First-principles data

- non-crystalline In-Zn oxide of metal composition In:Zn = 1:5, Zn atom (neighbours O at 1.87, 1.92, 1.99 and 2.43 Å; nearest metal Zn at 2.60 Å; 2.4 Å from the defect) at interstitial H (charge +1; as a hydroxyl; nearest metals Zn at 2.4 Å, Zn at 2.4 Å, Zn at 2.5 Å, In at 2.7 Å and Zn at 2.7 Å): HSE06 on r²SCAN geometries (remark: such values missed their lab check; a learned potential made the glass) quadrupole coupling C_Q of ⁶⁷Zn 45.2 MHz, field-gradient asymmetry η 0.32
- amorphous InGaZnO_x (In/Ga/Zn molar ratio 2/1/3), Zn atom (bonded to 4 O; 2.68 Å from the defect) at interstitial H (charge -1; as H on metal; nearest metals Zn at 1.7 Å, Zn at 1.7 Å, Zn at 2.5 Å, Zn at 2.7 Å and In at 3.0 Å): LAK on r²SCAN geometries (remark: such values missed their lab check; a learned potential made the glass; usually not the lowest form at this charge; includes a lasting rearrangement of the glass) quadrupole coupling C_Q of ⁶⁷Zn 16.1 MHz
- non-crystalline Ga-Zn oxide of metal composition Ga:Zn = 1:2, Zn atom (bonded to 4 O; 3.76 Å from the defect) at an O vacancy (charge +2; the missing O was bonded to 1 Ga and 2 Zn; nearest metals Zn at 2.3 Å, Zn at 2.6 Å, Ga at 2.9 Å, Zn at 3.1 Å and Zn at 3.1 Å): DFT-r2SCAN (remark: such values missed their lab check; a learned potential made the glass) quadrupole coupling C_Q of ⁶⁷Zn -23.7 MHz, field-gradient asymmetry η 0.62
- non-crystalline Ga-Zn oxide of metal composition Ga:Zn = 1:5, Zn atom (bonded to 4 O; 2.99 Å from the defect) at interstitial H (charge -1; as H on metal; nearest metals Zn at 1.6 Å, Zn at 1.7 Å, Zn at 2.4 Å, Zn at 2.4 Å and Zn at 3.0 Å): DFT-r2SCAN (remark: such values missed their lab check; a learned potential made the glass; usually not the lowest form at this charge) quadrupole coupling C_Q of ⁶⁷Zn 27.1 MHz, field-gradient asymmetry η 0.37
- amorphous In-Ga-Zn oxide (In:Ga:Zn = 3:2:1), Zn atom (bonded to 5 O; 3.92 Å from the defect) at an O vacancy (charge 0; the missing O was bonded to 1 In, 2 Ga and 1 Zn; nearest metals Ga at 1.8 Å, In at 1.8 Å, Zn at 2.5 Å, Ga at 2.5 Å and Ga at 3.5 Å): HSE06 on r²SCAN geometries (remark: such values missed their lab check; a learned potential made the glass) quadrupole coupling C_Q of ⁶⁷Zn 11.4 MHz
- amorphous In-Ga-Zn oxide (In:Ga:Zn = 1:4:1), Zn atom (bonded to 4 O; 3.70 Å from the defect) at an O vacancy holding two H (charge 0; as two H on metals; the missing O was bonded to 1 In, 1 Ga and 1 Zn; nearest metals Zn at 2.1 Å, Ga at 2.2 Å, In at 2.6 Å, Ga at 2.8 Å and Zn at 3.1 Å): HSE06 on r²SCAN geometries (remark: such values missed their lab check; a learned potential made the glass) quadrupole coupling C_Q of ⁶⁷Zn 25.0 MHz
- am-InGaZnO4, Zn atom (bonded to 5 O; 3.87 Å from the defect) at an O vacancy (charge +2; the missing O was bonded to 1 In, 1 Ga and 2 Zn; nearest metals Zn at 1.9 Å, Ga at 2.0 Å, Zn at 2.4 Å, In at 2.5 Å and Ga at 3.2 Å): HSE06 on r²SCAN geometries (remark: such values missed their lab check; a learned potential made the glass) quadrupole coupling C_Q of ⁶⁷Zn 12.1 MHz
- non-crystalline In-Zn oxide of metal composition In:Zn = 1:2, Zn atom (bonded to 5 O; 2.35 Å from the defect) at interstitial H (charge +1; as a hydroxyl; nearest metals Zn at 2.4 Å, Zn at 2.5 Å, Zn at 2.5 Å, In at 2.6 Å and Zn at 2.6 Å): HSE06 on r²SCAN geometries (remark: such values missed their lab check; a learned potential made the glass; the sign means little, as η is near 1) quadrupole coupling C_Q of ⁶⁷Zn -22.7 MHz
- non-crystalline In-Zn oxide of metal composition In:Zn = 1:3, Zn atom (bonded to 5 O at 2.03 to 2.12 Å), pristine, quenched model 5: DFT-r2SCAN (remark: such values missed their lab check; a learned potential made the glass) quadrupole coupling C_Q of ⁶⁷Zn 19.0 MHz, field-gradient asymmetry η 0.10
- non-crystalline Ga-Zn oxide of metal composition Ga:Zn = 1:1, Zn atom (bonded to 4 O; 2.49 Å from the defect) (the higher in coupling of 2 such) at interstitial H (charge +1; as a hydroxyl; nearest metals Zn at 2.4 Å, Zn at 2.5 Å, Zn at 2.5 Å, Ga at 3.0 Å and Zn at 3.0 Å): DFT-r2SCAN (remark: such values missed their lab check; a learned potential made the glass) quadrupole coupling C_Q of ⁶⁷Zn 11.3 MHz, field-gradient asymmetry η 0.82
- amorphous In-Ga-Zn oxide (In:Ga:Zn = 5:1:6), Zn atom (bonded to 4 O; 2.86 Å from the defect) at an O vacancy holding one H (charge +1; as H on metal; the missing O was bonded to 2 In and 2 Zn; nearest metals In at 1.8 Å, In at 2.1 Å, Zn at 2.4 Å, Zn at 2.7 Å and Zn at 2.9 Å): DFT-r2SCAN (remark: such values missed their lab check; a learned potential made the glass; includes a lasting rearrangement of the glass; the sign means little, as η is near 1) quadrupole coupling C_Q of ⁶⁷Zn -19.5 MHz, field-gradient asymmetry η 0.94
- amorphous InGaZnO_x (In/Ga/Zn molar ratio 1/1/4), Zn atom (bonded to 4 O; 3.70 Å from the defect) at an O vacancy holding one H (charge +1; as H on metal; the missing O was bonded to 1 Ga and 2 Zn; nearest metals Ga at 1.8 Å, Zn at 2.1 Å, Zn at 2.8 Å, Zn at 3.2 Å and Zn at 3.3 Å): LAK on r²SCAN geometries (remark: such values missed their lab check; a learned potential made the glass) quadrupole coupling C_Q of ⁶⁷Zn -17.6 MHz
- non-crystalline In-Zn oxide of metal composition In:Zn = 2:1, Zn atom (bonded to 4 O; 3.00 Å from the defect) at interstitial H (charge -1; as a hydroxyl; nearest metals In at 2.4 Å, In at 2.5 Å, Zn at 2.6 Å, In at 2.7 Å and In at 2.8 Å): LAK on r²SCAN geometries (remark: such values missed their lab check; a learned potential made the glass; it may ionize in a larger cell; metals trap two of the electrons, and in HSE06 such forms are almost never as stable as charge +1; includes a lasting rearrangement of the glass; the sign means little, as η is near 1) quadrupole coupling C_Q of ⁶⁷Zn 21.5 MHz
- amorphous InGaZnO_x (In/Ga/Zn molar ratio 1/3/6), Zn atom (bonded to 5 O; to 4 O without the defect; 2.75 Å from the defect) at interstitial H (charge -1; as a hydroxyl; nearest metals Zn at 2.6 Å, Zn at 2.6 Å, Zn at 2.6 Å, Ga at 2.7 Å and Zn at 2.7 Å): DFT-r2SCAN (remark: such values missed their lab check; a learned potential made the glass; metals trap two of the electrons, and in HSE06 such forms are almost never as stable as charge +1; includes a lasting rearrangement of the glass) quadrupole coupling C_Q of ⁶⁷Zn 20.9 MHz, field-gradient asymmetry η 0.59
- amorphous Ga-Zn oxide (Ga:Zn = 2:1), Zn atom (bonded to 4 O; 3.91 Å from the defect) at an O vacancy holding one H (charge +1; as H on metal; the missing O was bonded to 2 Ga and 1 Zn; nearest metals Ga at 2.1 Å, Zn at 2.4 Å, Ga at 2.5 Å, Ga at 2.6 Å and Zn at 3.2 Å): LAK on r²SCAN geometries (remark: such values missed their lab check; a learned potential made the glass) quadrupole coupling C_Q of ⁶⁷Zn 23.9 MHz
- amorphous InGaZnO_x (In/Ga/Zn molar ratio 2/1/1), Zn atom (bonded to 4 O; 3.30 Å from the defect) at an O vacancy with one H 2.9 Å away (charge -1; as H on metal; the missing O was bonded to 2 In, 1 Ga and 1 Zn; the metals nearest to the vacant site are Ga at 1.6 Å, In at 1.9 Å, Zn at 2.3 Å, In at 2.3 Å and Zn at 3.0 Å): DFT-r2SCAN (remark: such values missed their lab check; a learned potential made the glass; it may ionize in a larger cell; metals trap two of the electrons, and in HSE06 such forms are almost never as stable as charge +1) quadrupole coupling C_Q of ⁶⁷Zn 19.5 MHz, field-gradient asymmetry η 0.89